[TaO(C₆H₅O₃)(OH)₃]⁻ dissolved in water, distorted octahedral, singlet, ligand bound by 1 carbonyl O and 1 phenolic O; ligand, in any protonation state: maltolate / ωB97M-V/SMD//B3LYP-D4 with no outer waters / Wiberg bond order between Ta and the ligand's phenolic O 0.51 / bond order (Wiberg) between Ta and the ligand carbonyl O 0.24 / Wiberg bond order between Ta and the oxo ligand 1.61 / lowest Ta–hydroxide bond order (Wiberg) 0.70 / WBI_max(Ta–OH) 0.74